First-principles data

ordered Mg0.2Hg0.8O (I4/m)
functional: DFT (PBEsol)
electronic DOS in a window of about ±0.2 eV centered on the Fermi energy: 0.314 states/eV per atom
c11: 108.1 GPa
c12: 86.18 GPa
c13: 116.0 GPa
c33: 175.7 GPa
c44: 30.80 GPa

AlCo2Sc2 (Immm)
functional: TASK
electronic DOS in a window of about ±0.2 eV centered on the Fermi energy: 0.726 states/eV per atom

SrScRu2Ge2 (P4mm)
functional: AM05
electronic DOS in a window of about ±0.2 eV centered on the Fermi energy: 0.596 states/eV per atom

Ge3Si2C (I-4m2), +1% biaxial strain in the (001) plane, other dimensions held
functional: DFT (PBEsol)
electronic DOS in a window of about ±0.2 eV centered on the Fermi energy: 0.055 states/eV per atom
strain energy Es: 2.412 meV per atom
mean in-plane normal stress in the tension-positive convention: 2.167 GPa